monoclinic Cl1 N1 O2 (P21)
functional: optB86b-vdW
average volume per atom: 17.9 Å³ per atom